Computed values

Q: What does r2SCAN+rVV10 give for the reaction BCl3(g) + H* → BCl2* + HCl(g) (exchange with a surface group; the two bonds swap partners) at a surface Si atom at a step's edge on H-covered Si(001)-2×1 with unrebonded SB steps (4.73 nm² cell) (remark: not checked against measurements)?
A: The adsorption energy before reaction (negative if bound) is -0.29 eV, the reaction energy from separated reactants to separated products is 0.60 eV, the energy of the adsorbed products relative to the separated reactants, before desorption is 0.41 eV and the desorption energy of the volatile product is 0.19 eV.

Q: What does ωB97M-V//r2SCAN+rVV10 with a CCSD(T) cluster correction give for the etch step (*O)SiF3 + HF(g) → *OH + SiF4(g) (HF breaking the last Si-O back bond, with a neighbouring group of the surface as the proton's relay; once the site has reacted with 2 HF) on amorphous SiO2 with 4.1 OH per nm² (at a site where one Si atom starts bonded to F at 1.56, F at 1.57, F at 1.57, O at 1.60 Å, 1.45 nm² cell) (remark: not checked against measurements; one patch of a glass that a learned potential made; one site of one small amorphous model; the surface is metastable, as it has a lower form)?
A: The adsorption energy before reaction (negative if bound) is -0.56 eV, the reaction energy from the separated reactants to the separated products is -0.18 eV, the ΔE from separated reactants to adsorbed products, prior to desorption is -0.46 eV and the energy to desorb the gaseous product is 0.27 eV.